Computed values

| Formula | System | Theory | Remark | Result |
|---|---|---|---|---|
| 5-layer stack of BN in Ab Bc Ab Ba Ab stacking | atomic planes listed from the bottom, A/B/C for anions and a/b/c for cations | r²SCAN+rVV10 | not checked against measurements | CBM energy at the M point referenced to the top-surface vacuum level -1.203 eV; layer 1 character of the conduction-band minimum (bottom layer = 1) 3 %; layer 2 character of the conduction-band minimum (bottom layer = 1) 27 %; layer 3 character of the conduction-band minimum (bottom layer = 1) 34 %; layer 4 character of the conduction-band minimum (bottom layer = 1) 29 %; layer 5 character of the conduction-band minimum (bottom layer = 1) 8 % |
| a 5-layer stack of WS2 in AbA CaC AcA BaB AbA stacking | sites lettered from the bottom, anions in capitals | r²SCAN+rVV10 | not checked against measurements | E_CBM at wave vector 0.53 × ΓK w.r.t. the vacuum above the top surface -4.048 eV; layer 1 character of the conduction-band minimum (bottom layer = 1) 3 %; layer 2 character of the conduction-band minimum (bottom layer = 1) 16 %; layer 3 character of the conduction-band minimum (bottom layer = 1) 27 %; layer 4 character of the conduction-band minimum (bottom layer = 1) 37 %; layer 5 character of the conduction-band minimum (bottom layer = 1) 18 % |
| 5-layer stack of MoS2 in AbA CaC BcB CbC BaB stacking | atomic planes listed from the bottom, A/B/C for anions and a/b/c for cations | rev-vdW-DF2 with spin-orbit coupling | not checked against measurements | E_CBM at wave vector 0.53 × ΓK w.r.t. the vacuum above the top surface -4.638 eV; layer 1 character of the conduction-band minimum (bottom layer = 1) 4 %; layer 2 character of the conduction-band minimum (bottom layer = 1) 18 %; layer 3 character of the conduction-band minimum (bottom layer = 1) 44 %; layer 4 character of the conduction-band minimum (bottom layer = 1) 28 %; layer 5 character of the conduction-band minimum (bottom layer = 1) 6 % |
| 5-layer stack of WSe2 in AbA BcB CbC BcB CaC stacking | atomic planes listed from the bottom, A/B/C for anions and a/b/c for cations | rev-vdW-DF2 with spin-orbit coupling | not checked against measurements | E_CBM at wave vector 0.56 × ΓK w.r.t. the vacuum above the top surface -4.154 eV; layer 1 character of the conduction-band minimum (bottom layer = 1) 20 %; layer 2 character of the conduction-band minimum (bottom layer = 1) 31 %; layer 3 character of the conduction-band minimum (bottom layer = 1) 19 %; layer 4 character of the conduction-band minimum (bottom layer = 1) 23 %; layer 5 character of the conduction-band minimum (bottom layer = 1) 7 % |